Simulation summary

Within PBEsol, ZnGaAsS [R3m] (+0.8% biaxial strain in the (0001) plane) is found to have a volume of 21.3 Å^3/atom. Cu<sub>3</sub>TaS<sub>3</sub>Te [R3m] (+2% uniaxial strain along [1-100]) was studied in r2SCAN, where its volume equals 22.3 Å^3/atom.